Q: What does DFT (r2SCAN) give for LaY₃Rh₃PtSbTe₃ [Amm2, orthorhombic]?
A: The rigidity modulus is 43 GPa and the Young's modulus of elasticity is 113 GPa.

Q: What does r²SCAN+U give for GdMo₅O₈ [P2₁/c, monoclinic]?
A: The rigidity modulus is 57 GPa and the Young's modulus of elasticity is 146 GPa.

Task: estimate the DFT (PBEsol) result for B20 MnSi [P213].
Answer: rigidity modulus 152 GPa and Young's modulus of elasticity 369 GPa

Task: estimate the DFT (r2SCAN) result for Li₆Os₈Ir₇ [P-3m1, trigonal].
Answer: rigidity modulus 97 GPa and Young's modulus of elasticity 252 GPa